Calculated properties

amorphous Si3N4 with 4.3 NH2 and 4.3 NH per nm², reacted HfI4 (split into HfI3 (on N) and I (on Si)), coverage 0.86 per nm²; r²SCAN on r²SCAN+rVV10 geometries (remark: one small patch, and a learned potential made the glass; the surface is metastable, as it has a lower form; other products may be lower); change in vacuum level on adsorption (after minus before): 2.28 eV
amorphous InGaZnO4 quenched at 270 K/ps, Zn atom (bonded to 4 O; 3.73 Å from the defect) at an O vacancy holding one H (charge +1; as H on metal; the missing O was bonded to 2 In and 2 Ga; nearest metals Ga at 1.9 Å, In at 2.2 Å, Ga at 2.6 Å, In at 2.8 Å and In at 3.5 Å); DFT-r2SCAN (remark: not checked against measurements; a learned potential made the glass; without the cell's charged background, about 0.2 eV higher per unit of positive charge; with the core hole its sign may differ); ΔEB(Zn 1s, initial state) with respect to the pristine-film Zn average: 0.12 eV; ΔEB(Zn 1s, initial state) with respect to the same site in the defect-free cell: -0.02 eV
adsorbed TaCl5 on bare Cu(111), coverage 1.14 per nm², intact; r²SCAN+rVV10; net charge of the adsorbed species by Bader partitioning: -0.55 e; adsorbate-induced work function change: 0.38 eV
a-InGaZnO (In:Ga:Zn = 2:1:3), O atom (bonded to 1 In and 3 Zn; 2.74 Å from the defect) at an O vacancy (charge +2; the missing O was bonded to 2 In and 2 Zn; nearest metals Zn at 2.5 Å, Zn at 2.5 Å, In at 2.5 Å, In at 3.0 Å and Zn at 3.1 Å); DFT-r2SCAN (remark: such values missed their lab check; a learned potential made the glass); C_Q (e²qQ/h) of ¹⁷O: -2.89 MHz; EFG tensor asymmetry: 0.31